Relaxed structures from a DFT study of one impact of a neutral 50 eV Ar atom on hydroxylated monoclinic HfO2(-111), with 2.3 terminal OH, 2.3 bridging OH and 2.3 H2O per nm²; incident along the normal, aimed at a point 0.1 Å from the highest Hf atom, on a line that passes 1.78 Å from O 1.0 Å below the top and 0.10 Å from Hf 2.1 Å below the top

They can include metastable forms, forms that only their symmetry keeps from distorting, and reference structures, such as a clean host or a free molecule. Many lattices were held, and may come from another functional. Learned potentials proposed many of the starting structures, and made any amorphous part.

A slab after an impact (24 H, 48 Hf and 108 O atoms), relaxed in r2SCAN with the first 48 atoms held:
180
Lattice="11.8704 0 0 -4.9449 11.0328 0 0 0 28.5" pbc="T T F"
H 5.781 0.335 2.001
H 0.175 4.016 2.001
H 6.436 7.677 2
H 2.74 1.61 2.149
H 3.403 8.965 2.148
O 3.085 2.509 2.249
H 2.27 3.106 2.204
H 9.008 5.277 2.155
H 8.532 6.772 2.204
O 3.746 9.864 2.249
H 2.931 10.46 2.204
O -2.521 6.178 2.25
O 6.57 0.337 2.549
O 7.226 7.679 2.548
O 0.964 4.016 2.55
H 7.351 2.435 2.778
H 1.745 6.111 2.779
H -3.86 9.795 2.774
O 7.866 3.129 3.224
O 2.26 6.805 3.224
O -3.345 10.486 3.223
O 10.631 0.476 3.784
O 5.025 4.154 3.785
O -0.58 7.831 3.784
O 4.208 0.469 3.934
O -1.398 4.146 3.936
O 4.867 7.824 3.935
Hf 9.511 2.274 4.338
Hf 3.906 5.952 4.338
Hf -1.699 9.63 4.337
Hf 3.778 2.548 4.42
Hf -1.828 6.225 4.42
Hf 4.438 9.903 4.42
O 8.237 0.675 4.487
O 2.632 4.353 4.487
O -2.974 8.031 4.483
Hf 6.253 0.118 4.597
O 1.75 1.951 4.561
Hf 0.649 3.796 4.599
O 8.016 5.628 4.565
Hf 6.913 7.473 4.598
O 2.41 9.307 4.561
Hf 0.501 0.396 4.899
Hf 6.766 4.074 4.9
Hf 1.161 7.751 4.899
O 5.815 2.093 5.198
O 0.21 5.771 5.199
O 6.476 9.449 5.198
O -0.59 2.23 5.496
O 5.676 5.907 5.496
O 0.07 9.584 5.496
O 8.482 3.103 5.82
O 2.876 6.781 5.82
O -2.728 10.459 5.818
O 3.743 2.863 6.458
O -1.862 6.542 6.458
O 4.403 10.22 6.458
O 6.623 0.166 6.861
O 1.019 3.844 6.86
O 7.284 7.523 6.86
O 0.203 0.294 7.031
O 6.467 3.971 7.032
O 0.863 7.649 7.032
Hf -0.138 5.67 7.35
Hf 5.468 1.992 7.351
Hf 6.127 9.348 7.351
O 4.199 0.405 7.557
O -1.405 4.083 7.56
O 4.86 7.76 7.558
Hf -0.27 2.295 7.663
Hf 5.996 5.972 7.661
Hf 0.39 9.65 7.663
Hf 8.518 3.499 7.835
Hf 2.913 7.178 7.835
Hf -2.692 10.854 7.835
O 9.651 1.68 7.905
O 4.047 5.358 7.907
O -1.56 9.035 7.907
Hf 8.391 0.091 8.047
Hf 2.787 3.768 8.046
Hf -2.82 7.447 8.047
O 1.766 1.811 8.411
O 8.033 5.488 8.413
O 2.426 9.166 8.415
O 7.226 1.957 8.59
O 1.62 5.634 8.589
O -3.986 9.313 8.593
O 4.487 2.842 8.938
O -1.118 6.523 8.938
O 5.147 10.197 8.941
O -0.258 2.669 9.683
O 6.011 6.349 9.679
O 0.399 10.024 9.682
O 8.873 3.567 10.019
O 3.264 7.248 10.018
O -2.34 10.926 10.017
O 8.063 0.03 10.194
O 2.457 3.703 10.194
O -3.147 7.383 10.196
Hf 1.441 1.751 10.572
Hf 7.708 5.428 10.573
Hf 2.099 9.109 10.574
O 0.185 0.164 10.763
Hf 7.58 2.023 10.785
O 6.451 3.842 10.761
Hf 1.976 5.696 10.777
O 0.847 7.52 10.77
Hf -3.629 9.379 10.785
O 5.628 1.432 11.023
Hf 4.498 3.22 10.953
O 0.023 5.107 11.02
Hf -1.108 6.897 10.951
O 6.293 8.787 11.034
Hf 5.158 10.579 10.954
Hf -1.239 3.522 11.27
Hf 5.027 7.2 11.263
Hf -0.581 10.882 11.269
O 9.625 1.545 11.587
O 4.026 5.222 11.573
O -1.585 8.901 11.58
O 3.207 1.675 11.772
O -2.395 5.354 11.768
O 3.872 9.033 11.764
O 0.488 2.651 12.171
O 6.753 6.334 12.165
O 1.145 10.027 12.162
O 7.606 2.398 12.803
O 2.006 6.053 12.792
O -3.595 9.769 12.805
O 4.816 3.294 13.125
O -0.793 6.972 13.122
O 5.464 10.646 13.134
O 10.273 3.419 13.415
O 4.67 7.091 13.41
O -0.942 10.771 13.42
Hf 9.327 1.441 13.729
Hf 3.731 5.109 13.708
Hf -1.878 8.793 13.714
Hf 3.583 1.725 14.019
O 2.473 3.564 14.049
Hf -2.026 5.403 14.013
O -3.135 7.248 14.047
Hf 4.231 9.072 14.001
O 2.252 8.496 14.069
O 3.125 10.914 14.09
O 1.603 1.152 14.189
Hf 0.449 2.963 14.208
O 7.862 4.843 14.155
Hf 6.71 6.642 14.204
Hf 1.117 10.333 14.201
Hf 6.586 3.239 14.292
Hf 0.979 6.914 14.26
Hf -4.635 10.596 14.286
O 5.625 1.363 14.657
O 0.022 5.043 14.665
O 6.274 8.726 14.676
O 11.064 1.358 14.854
O 5.46 5.034 14.853
O -0.148 8.707 14.867
O 8.241 2.402 15.381
O 2.608 6.057 15.4
O -3.003 9.71 15.414
H 8.761 3.086 15.849
H 3.142 6.761 15.829
H -2.487 10.416 15.856
O 3.313 1.576 16.079
O -2.302 5.257 16.072
O 3.904 8.811 16.054
H 1.977 2.473 16.432
O 1.143 3.061 16.384
H 1.487 3.974 16.448
H 8.242 6.155 16.427
O 7.405 6.74 16.378
H 7.744 7.654 16.436
H 2.609 9.645 16.418
O 1.704 10.135 16.405
H 4.124 1.606 16.609
H -1.499 5.246 16.613
H 4.698 8.84 16.609
H 1.071 9.532 16.829
